Compound, Method, Volume [Å³/atom]
beta-tricopper antimonide, r2SCAN, 14.7